Calculated properties

Task: estimate the r2SCAN result for Zn at the (11-23)[1-100] symmetric tilt grain boundary in hcp Ru (substituting for Ru 0.6 Å from the boundary plane, one solute atom per 0.83 nm²) (remark: this method missed its lab check).
Answer: impurity segregation energy with respect to the substitutional position in bulk Ru (negative = attractive) -0.76 eV

Task: estimate the scalar-relativistic Hartree-Fock result for an isolated neutral F–Mn atom pair (lowest potential curve found, separated-atom asymptote set to zero) (remark: not checked against measurements).
Answer: interaction energy at a separation of 0.4 Å 936.6 eV, interaction energy at a separation of 0.45 Å 657.9 eV, interaction energy at a separation of 0.5 Å 464.7 eV, interaction energy at a separation of 0.6 Å 243.9 eV, interaction energy at a separation of 0.7 Å 138.3 eV and interaction energy at a separation of 0.8 Å 84.62 eV

Q: What does harmonic transition-state theory on r2SCAN+rVV10//rev-vdW-DF2 give for the reaction Ir(acac)(CO)2* + O* → Ir(CH3C(O)CC(CH3)O)(CO)2* + OH* on Ir(111) precovered with 5.0 O per nm² (1.61 nm² cell, acac: acetylacetonate) (remark: the same calculation in rev-vdW-DF2 missed its lab check on clean surfaces' barriers; may be too fast, as any rise to the separated fragments isn't counted)?
A: The lg(kf/s⁻¹) at 200 °C, site-normalised, unit coverages is -5.4, the lg(kf/s⁻¹) at 300 °C, site-normalised, unit coverages is -2.4 and the lg(kf/s⁻¹) at 400 °C, site-normalised, unit coverages is -0.3.

Task: estimate the harmonic transition-state theory on r2SCAN+rVV10//rev-vdW-DF2 result for the reaction HCl* + O* → OH* + Cl* on Ni-terminated δ-Ni2Si(100) (axes b < a < c) (remark: the same calculation in rev-vdW-DF2 missed its lab check on barriers).
Answer: lg(kf/s⁻¹) at 200 °C, site-normalised, unit coverages 9.4, lg(kf/s⁻¹) at 300 °C, site-normalised, unit coverages 9.9, lg(kf/s⁻¹) at 400 °C, site-normalised, unit coverages 10.3 and lg(k_rev/s⁻¹) at 300 °C, site-normalised, unit coverages 0.9

Task: estimate the PBEsol on r2SCAN+rVV10 geometries result for Ca-doped SrTiO3 perovskite (4 Ca replacing Sr per 8 f.u.) (one special quasirandom structure, (001) film biaxially strained by +2%, Pm phase, pseudocubic a ≤ b) (remark: not checked against measurements; for one orientation of the dopants).
Answer: mean Ti Born charge Z* parallel to a 5.51 e, ⟨Z*bb⟩ of Ti 6.04 e, mean cc component of the Born effective charge tensor of Ti 6.72 e, mean O Born charge Z* parallel to a -2.70 e, ⟨Z*bb⟩ of O -2.87 e and mean cc component of the Born effective charge tensor of O -3.07 e

Task: estimate the transition-state theory on optB88-vdW//r2SCAN+rVV10 result for the reaction O-H* + Ru(tmm)(CO)3 → O-Ru(CO)3(tmm·H)* (Ru(tmm)(CO)3 = tricarbonyl(trimethylenemethane)ruthenium) on TiN(111) with a full monolayer of O at the next-layer N lattice sites and 1/3 ML H bonded to O (at a gas pressure of 10 Pa, in a 0.93 nm² simulation cell) (remark: r2SCAN+rVV10 missed its lab check on sticking probabilities; a structure isn't fully relaxed; the product can fall back, so it assumes a further step that takes 1 s; the saddle may be that of another motion).
Answer: log10(net TOF / s⁻¹) at 150 °C, without competing reactions -8.4, log10(net TOF / s⁻¹) at 250 °C, without competing reactions -7.1, log10(net TOF / s⁻¹) at 350 °C, without competing reactions -7.7 and log10(net TOF / s⁻¹) at 450 °C, without competing reactions -8.5

Task: estimate the HSE06 on r2SCAN geometries result for an In atom (bonded to 6 O at 2.07 to 2.41 Å) in a-InGaZnO (In:Ga:Zn = 3:1:1) (undefected host, quenched structure no. 3) (remark: such values missed their lab check, which had only other elements; a learned potential made the glass; the sign means little, as η is near 1).
Answer: quadrupole coupling constant C_Q of ¹¹⁵In 208 MHz

Task: estimate the r2SCAN result for a ruthenium atom occupying an indium lattice site in indium nitride (InN).
Answer: nearest-neighbor Ru-N distance (charge state +3) 1.89 Å, off-center displacement of Ru (charge state +3) 0.01 Å, nearest-neighbor Ru-N distance (charge state +2) 1.92 Å and off-center displacement of Ru (charge state +2) 0.03 Å

Task: estimate the rev-vdW-DF2 result for an ordered monolayer of the carboxylic acid C13H26O2 (R-COOH → RCOO* + ½ H2, R = dodecyl) on adsorbate-free Ta(110) surface (Γ = 3.72 molecules nm⁻², 2/cell) (remark: not checked against measurements).
Answer: work function of the surface without the monolayer 5.06 eV

Q: What does r2SCAN+rVV10 give for the reaction Si-C + HF → Si-F + H-C of one molecule with one Si-C bond in OSG (SiCOH) with a Si-CH2-Si to Si-O-Si ratio of 1:3 (Si32C16O48H32 cell) (representative scissile bond of 1.85 Å, attacked Si center bearing 2 O and 2 C, departing C bearing 2 H and 2 Si, angled 105°, 109° and 118° from that bond) (remark: this method missed its lab check on reaction energies; the glass is a bond-switching model)?
A: The Gibbs free energy of reaction at 25 °C with each gas at 1 bar is -0.23 eV, the Gibbs free energy of reaction at 400 °C with each gas at 1 bar is 0.34 eV and the Gibbs free energy of reaction at 900 °C with each gas at 1 bar is 1.08 eV.

Q: What does r2SCAN give for the 11 O atoms (those within 4 Å of the defect) at interstitial H (charge -1; as H on metal; nearest metals Zn at 1.8 Å, Zn at 1.9 Å, In at 2.1 Å, Zn at 2.9 Å and Zn at 3.0 Å) in amorphous In-Zn-O with In:Zn = 1:3 (remark: not checked against measurements; a learned potential made the glass; usually not the lowest form at this charge; without the cell's charged background, about 0.2 eV higher per unit of positive charge)?
A: The mean O 1s binding energy shift in the initial-state approximation, relative to the same atoms without the defect is -0.14 eV.

Q: What does optB88-vdW on rev-vdW-DF2 geometries give for an ordered monolayer of the carboxylic acid C9H18O2 (R-COOH → RCOO* + ½ H2, R = octyl) on adsorbate-free Au(111) surface (Γ = 4.58 molecules nm⁻², 1/cell) (remark: not checked against measurements; noisy by about 0.05 eV; without the herringbone reconstruction)?
A: The work function of the surface without the monolayer is 5.46 eV.

Q: What does HSE06 on r2SCAN geometries give for an O atom (bonded to 4 In; to 3 In without the defect; 3.79 Å from the defect) at an O vacancy holding one H (charge -1; as H on metal; the missing O was bonded to 3 In and 1 Zn; nearest metals In at 1.7 Å, Zn at 2.1 Å, In at 2.5 Å, In at 2.6 Å and In at 3.4 Å) in a-InGaZnO (In:Ga:Zn = 5:1:3) (remark: such values missed their lab check; a learned potential made the glass; it may ionize in a larger cell; metals trap two of the electrons, and in HSE06 such forms are almost never as stable as charge +1)?
A: The C_Q (e²qQ/h) of ¹⁷O is 2.40 MHz.

Q: What does HSE06 (relaxed in HSE06) + transition-state theory with r2SCAN prefactors give for interstitial H in amorphous Ga2O3 (180-atom sample no. 1) (remark: a learned potential made the glass; the activation energy is too high, to judge by measurements)?
A: The lg(D / cm² s⁻¹) at 100 °C, Fermi level at EC, with trapping at charge -1 is -19.9, the lg(D / cm² s⁻¹) at 200 °C, Fermi level at EC, with trapping at charge -1 is -15.7, the lg(D / cm² s⁻¹) at 300 °C, Fermi level at EC, with trapping at charge -1 is -13.0 and the lg(D / cm² s⁻¹) at 400 °C, Fermi level at EC, with trapping at charge -1 is -11.1.

Q: What does ωB97M-V//r2SCAN+rVV10 give for the ligand transfer F* + AlCl(CH3)2 → Cl* + AlF(CH3)2, which hands Cl to a top Al atom (originally bonded to 3 O and 3 F; already with 2 Cl in place of as many F) on fluorinated α-Al2O3(0001), with 15.3 F per nm² (1.37 nm² cell) (remark: not checked against measurements)?
A: The binding energy of the reactant on the surface before reaction (negative if bound) is -0.45 eV.

Q: What does DD-r2SCAN give for O migration by the vacancy mechanism in beta-Si3N4 [P63/m] (path: the lowest for long-range travel along one line, on N's site, paired with a vacancy of N, charge +2) (remark: a rival form or path lies close; the pair may not be bound; not checked against measurements)?
A: The ΔP_min, lowest principal value of the transition-state elastic dipole tensor less the orientational average of the ground-state one (P > 0 for expansion) is -9.0 eV, the ΔP2 (ΔP1 ≤ ΔP2 ≤ ΔP3), principal values of the saddle-point elastic dipole minus the orientation-averaged ground-state dipole, positive = expansive is 4.1 eV and the largest principal value of the saddle-point elastic dipole tensor relative to the orientationally averaged ground-state dipole tensor (positive for lattice expansion) is 18.3 eV.